compound; system; theory; remark; per-cell infrared absorption intensity summed over x and y in the surface plane [km/mol]
α-cristobalite SiO2(101) with 4.9 single silanols per nm²; "band of the antisymmetric Si-Cl stretch of Cl bonded to Si (mixed with the skeletal bend at Si bonded to C, two Cl and O; one mode per cell) at the reacting site after the step O-H* + Si(nPr)Cl3 → O-Si(nPr)Cl2* + HCl, 1.6 nm² cell"; PBEsol; "not checked against measurements; the product may have lower forms; rough, from few k-points"; 200